Compound	Space group	Method	Result
C₁₆H₁₂N₄O₄Zn	C2/c, No. 15	r²SCAN+rVV10	elastic constant (C46) 1.8 GPa
Ga1 La2 Ni2	Cmmm, No. 65	r²SCAN	quadrupole coupling size (Ni) 23.8 MHz; highest NQR line (Ni) 12.4 MHz; field gradient Vzz (Ga) -5.33 ×10²¹ V/m²; field gradient's asymmetry (Ga) 0.21; quadrupole coupling size (Ga) 22.0 MHz; highest NQR line (Ga) 11.1 MHz
Cu3Co3Te2O16	P1	r²SCAN+U	electron density of states mass 7.5 m_e; effective density of conduction states at 300 K 5.1e+20 per cm³; distance to the next conduction band of its spin 0.01 eV; distance to the conduction bottom of the other spin 0.03 eV; hole mass 6.7 m_e; hole density of states mass 5.4 m_e
Cs2 Cu3 F12 Zr1	R-3m, No. 166	r²SCAN+U	field gradient Vzz (Cs) -0.177 ×10²¹ V/m²; field gradient's asymmetry (Cs) 0.05; quadrupole coupling size (Cs) 0.015 MHz; highest NQR line (Cs) 0.003 MHz; field gradient Vzz (Cu) -22.4 ×10²¹ V/m²; field gradient's asymmetry (Cu) 0.10